Zr(MeCp)2Me(OMe) adsorbed on hydroxylated α-Al2O3(0001), with 15.3 bridging OH per nm², coverage 0.73 × 10¹⁴ cm⁻², molecular state by r²SCAN+rVV10 => E_def(surface) 0.03 eV, adsorbate strain energy (distortion/interaction analysis) 0.12 eV, adsorbate-surface interaction energy E_int at the adsorbed geometry -1.14 eV, non-local van der Waals contribution to the adsorption energy -0.67 eV
MoF₂* dissociation to MoF* + F* on C/Mo(110) with 10.7 C atoms/nm², periodic surface cell of 1.12 square nanometres by rev-vdW-DF2 (remark: the layer has a lower arrangement that the search missed; the surface itself rearranges; the layer rearranges into a higher form than its reference, and a lower one may exist; may include a further rebuilding of the surface; the saddle is mainly another motion than the bond's breaking) => length of the breaking Mo-F bond in the transition state 3.21 Å, ν‡ (magnitude of the imaginary frequency, fixed slab) 76 1/cm, net charge on the adsorbate at the saddle point (Bader partitioning) -0.07 e, zero-point energy correction to the forward activation energy 0.00 eV
a free-standing (112) film of 8 cation layers cut from tetragonal (P42/nmc) HfO2, indexed on a 3.6 × 3.6 × 5.2 Å cell, with 3 NH3 taken up on each face per 36 Å² cell by r²SCAN on r²SCAN+rVV10 geometries (remark: not checked against measurements; the film left that phase as it relaxed, and what it became depends on the search) => surface excess energy per unit area relative to the parent crystal and gaseous NH₃ at 0 K, averaged over both sides 0.019 J/m2, total energy referenced to the bulk monoclinic (P21/c) crystal and isolated NH₃ molecules at T = 0 K 152.9 meV per cation, integral adsorption energy per NH₃, starting from the uncovered film (negative for exothermic uptake) -1.373 eV
AlN(0001) with 0.75 ML NH₂ + 0.25 ML NH₃ on the surface Al atoms, reaction N-H* + Mo(cht)(CO)3 → N-Mo(CO)3(cht·H)* (Mo(cht)(CO)3 = tricarbonyl(cycloheptatriene)molybdenum), 10 Pa gas pressure, 1.00 nm² cell by transition-state theory on r²SCAN+rVV10 (remark: this method missed its lab check on sticking probabilities; the polar slab has an unscreened field; with estimated vibrations) => log₁₀ of the Arrhenius prefactor for the surface reaction starting from the adsorbed state, in s⁻¹, at 250 °C 12.8, log10 of the forward rate constant from the adsorbed state (s⁻¹) at 250 °C -12.5
reaction Ir(cod)Cp(g) + 13 HCOOH(g) → Ir(s) + 26 CO(g) + 43/2 H2(g), cod: 1,5-cyclooctadiene by r²SCAN+rVV10//rev-vdW-DF2 (remark: this method missed its lab check, putting depositions too far uphill) => ΔE_elec of reaction 34.49 eV, Δ_rG at 200 °C, p_i = 1 bar for every gas 6.45 eV, Δ_rG at 300 °C, p_i = 1 bar for every gas 1.77 eV, Δ_rG at 400 °C, p_i = 1 bar for every gas -2.93 eV
gaseous AgCl(C2Me2), C2Me2: 2-butyne by PBE0-D3(BJ) => μ 8.20 D, orbital energy of the HOMO -6.92 eV, theoretical HOMO–LUMO gap 6.09 eV, ZPE correction to the electronic energy 227.5 kJ mol⁻¹, standard molar entropy at 298 K 397 J/(mol K), harmonic frequency of the mode with the highest IR intensity 1467 1/cm
an O vacancy near the interface of SiO2 on Si0.75Ge0.25(001) strained to Si, 0.1 Å into the amorphous SiO2 from interface 1, total charge 0, reaction: Si-Si + H2O → Si-OH + H-Si by RPBE (remark: one path at one site in one model; not checked against measurements) => formation energy of the initial state from the neutral site and gas-phase H₂O 0.92 eV, ΔE_TS vs. neutral site + H₂O(g) 2.43 eV, ΔE_FS vs. neutral site + H₂O(g) 0.05 eV
a-InGaZnO₄ at a low density of 4.75 g/cm³, Zn atom (bonded to 4 O; 3.93 Å from the defect) at an O vacancy holding two H (charge 0; as two H on metals; the missing O was bonded to 2 In, 1 Ga and 1 Zn; nearest metals Zn at 2.0 Å, Ga at 2.4 Å, In at 2.5 Å, In at 2.5 Å and Ga at 3.3 Å) by LAK on r²SCAN geometries (remark: such values missed their lab check; a learned potential made the glass; the sign means little, as η is near 1) => zinc-67 quadrupolar coupling C_Q -5.7 MHz
(100)-oriented freestanding β-Ga₂O₃ (C2/m) film 3 cation layers thick, indexing cell: 12.2 × 3.0 × 5.8 Å, adsorbates: none by LDA on r²SCAN+rVV10 geometries (remark: not checked against measurements) => γ_surf (mean of both faces) 1.05 J/m2, energy relative to the bulk β (C2/m) phase 385.6 meV per cation, absolute vacuum-level difference between the two surfaces 1.86 eV
dissociation of adsorbed CH₃O into adsorbed CH₃ and O on Rh(111) by harmonic transition-state theory on r²SCAN+rVV10//rev-vdW-DF2 (remark: the same calculation in rev-vdW-DF2 missed its lab check on barriers; the slab's lower magnetic state isn't used) => log10 k_fwd (s⁻¹) at 200 °C -1.4, log10 k_fwd (s⁻¹) at 300 °C 1.1, log10 k_fwd (s⁻¹) at 400 °C 2.9, log10 of the backward rate constant in site⁻¹ s⁻¹ at 300 °C and unit coverages -3.3
(001)-oriented orthorhombic rhodium silicide surface (No. 62), outer planes as cut: Rh/Rh/Si/Si at depths of 0.0/0.6/1.5/2.3 Å, axes: 5.6 × 3.1 × 6.4 Å by rev-vdW-DF2 (remark: not checked against measurements) => E_vac − E_F 4.65 eV
beta-silicon nitride (No. 176), niobium atom occupying a silicon lattice site, net charge +1 e by HSE06 (remark: its small supercell probably lowers the symmetry) => nearest-neighbor Nb–N distance (2 N atoms) 1.90 Å, k_stretch(Nb–N) for the 2 nearest N atoms 22.2 eV/Å², interatomic distance r(Nb–N) to the 3rd through 4th closest N atoms 1.91 Å, radial force constant per pair for the 3rd to 4th shortest Nb–N distances 20.5 eV/Å²
α-quartz SiO2 (P3221), Zr on Si's site next to a vacancy of Si, charge -1, spin 1/2, about C1 symmetry, nucleus: Zr with 6 O at 1.96 to 2.42 Å, part of the defect, 2.42 Å from the atom with the most spin by PBEsol on HSE06 geometries (remark: the isotropic part is numerically unsure by about 3 MHz; the isotropic part lacks core polarization) => isotropic hyperfine parameter a for zirconium-91 3.25 MHz
aqueous etch step in which H2O cleaves the Ge-Ge bond of GeH(GeH₃)(SiH₃)-GeH₃ (cluster model of SiGe), direct mechanism in pure water, no adduct, 3 extra explicit H2O by ωB97M-V/C-PCM//B3LYP-D4 (remark: this method missed its lab check) => Gibbs free energy of the reactant complex relative to the separated reactants at 25 °C 32.8 kJ mol⁻¹, Gibbs energy of the first transition state relative to the separated reactants (2 Ge-O bonds form and Ge-Ge breaks, 25 °C) 195.8 kJ/mol, ΔG(INT) relative to isolated reactants (bond cleaved, new group on central atom, T = 25 °C) 176.0 kJ mol⁻¹, relative Gibbs energy of the post-reaction complex (25 °C, separated reactants as zero) 57.3 kJ mol⁻¹
a-In–Ga–Zn–O with cation ratio In:Ga:Zn = 10:1:1, In atom (bonded to 5 O; to 4 O without the defect; 3.19 Å from the defect) at an O vacancy holding two H (charge +2; as one H on metal and a hydroxyl; the missing O was bonded to 3 In; nearest metals In at 1.8 Å, In at 2.3 Å, In at 2.3 Å, In at 3.2 Å and In at 3.6 Å) by HSE06 on r²SCAN geometries (remark: such values missed their lab check, which had only other elements; a learned potential made the glass) => QCC C_Q for In-115 211 MHz
the aqueous cleavage of the Si-Ge bond of SiH2(GeH3)-GeH3 (a cluster model of SiGe) by HF with H3O⁺, 3 further explicit waters, etchant at 1 mol/L, its parts already together, direct path with no adduct by r²SCAN-D4/SMD//B3LYP-D4 (remark: this method missed its lab check) => Gibbs free energy of the reactant complex relative to the separated reactants at 25 °C 28.3 kJ mol⁻¹, transition-state free energy at 25 °C for silicon–fluorine bond formation, silicon–germanium bond cleavage and 3 hydrogen transfers, referenced to infinitely separated reactants 126.7 kJ mol⁻¹, relative Gibbs energy of the post-reaction complex (25 °C, separated reactants as zero) -21.1 kJ mol⁻¹